First-principles data

Crystal, System, Method, Remark, Elastic stiffness C11 [GPa], Elastic stiffness C12 [GPa], Elastic stiffness C13 [GPa], Elastic stiffness C33 [GPa], Elastic stiffness C44 [GPa]
wurtzite AlN co-doped with Si on 2.08% of cation sites and C on 2.08% of anion sites, "0 GPa, Al47SiCN47 quasirandom supercell, single configuration, one polar domain", DFT (PBEsol), not checked against measurements, 379, 136, 106, 354, 111